Computed values

ScTaO4 (C2/m) | r²SCAN (remark: without LO-TO splitting) | maximum zone-center phonon frequency (no LO-TO splitting) 875 cm-1
LaNi2Sn (R-3m) | SevenNet-l3i5 (machine-learned potential) (remark: without LO-TO splitting) | maximum zone-center phonon frequency (no LO-TO splitting) 200 cm-1
MnAu2Ga (Fm-3m), +2.4% uniaxial strain along [110] | MACE-MPA-0 (machine-learned potential) (remark: without LO-TO splitting) | maximum zone-center phonon frequency (no LO-TO splitting) 156 cm-1
WC-type MoN (P-6m2), +2.25% shear strain between [1-100] and [11-20] | PET-MAD-S 1.6 (machine-learned potential) (remark: without LO-TO splitting) | maximum zone-center phonon frequency (no LO-TO splitting) 405 cm-1
LuAgO (P4/nmm) | WC (remark: without LO-TO splitting) | maximum zone-center phonon frequency (no LO-TO splitting) 581 cm-1
LaGaSe2 (P21), +3% biaxial strain in the (001) plane, other dimensions held | HSE (remark: without LO-TO splitting) | maximum zone-center phonon frequency (no LO-TO splitting) 220 cm-1
In3AlAs2Sb2 (Pmm2) | GAM (remark: without LO-TO splitting) | maximum zone-center phonon frequency (no LO-TO splitting) 298 cm-1
GeSiO4 (I4_1md), under uniaxial strain of -2% in the [110] direction | r²SCAN (remark: without LO-TO splitting) | maximum zone-center phonon frequency (no LO-TO splitting) 924 cm-1
W2Mo2Ru3Pt (Cmm2) | PET-OMat-S (machine-learned potential) (remark: without LO-TO splitting) | maximum zone-center phonon frequency (no LO-TO splitting) 236 cm-1
TiNb6Ga (Amm2) | GGA-PBEsol (remark: without LO-TO splitting) | maximum zone-center phonon frequency (no LO-TO splitting) 251 cm-1
Zr4PdAg (Cmmm) | EAM (force field) (remark: doubtful: it relaxed to a cell whose proportions differ from the given one's by over 8%; without LO-TO splitting) | maximum zone-center phonon frequency (no LO-TO splitting) 196 cm-1
GaAl2N3 (P-3m1), [0001]–[1-100] shear strain: +2.4% | r²SCAN (remark: without LO-TO splitting) | maximum zone-center phonon frequency (no LO-TO splitting) 795 cm-1
WAlO4 (Cmmm) | HSE (remark: without LO-TO splitting) | maximum zone-center phonon frequency (no LO-TO splitting) 904 cm-1
RbCl2 (I4/mmm) | optB88-vdW (remark: without LO-TO splitting) | maximum zone-center phonon frequency (no LO-TO splitting) 320 cm-1
L12 VRh3, under uniaxial strain of +0.75% in the [111] direction | GGA-PBEsol (remark: without LO-TO splitting) | maximum zone-center phonon frequency (no LO-TO splitting) 238 cm-1
SrPdO3 (C2/m) | GGA-PBEsol (remark: without LO-TO splitting) | maximum zone-center phonon frequency (no LO-TO splitting) 612 cm-1